Calculated properties

Calculations on (2,4-dimethylpentadienyl)(ethylcyclopentadienyl)ruthenium adsorbed on a full inhibitor layer of (dimethylamino)trimethylsilane (bound by SiMe3(NMe2) + H* → SiC3H9* + C2H7N; 2.8 per nm²) on a-SiO$_2$ slab with 4.1 surface OH per nm² (slab cell with a surface area of 1.45 nm²) with ωB97M-V//r2SCAN+rVV10 (remark: not checked against measurements; one patch of a glass that a learned potential made; the slab has a lower form) yield an adsorption energy of the intact molecule, negative when bound of -0.74 eV.